DFT results

Task: estimate the PET-MAD-S 1.6 (machine-learned potential) result for Sr3Zr3Sn2C2 in P-4m2.
Answer: atomic volume 23.5 Å³/atom